Computed values

According to r²SCAN, thiospinel FeRh₂S₄ (111) (Rh termination above Fe and, on the other side, Fe termination above 3 S) has a γ_avg of 1.00 J m-2 and an average isotropic surface stress (positive = tensile) of -0.1 N/m.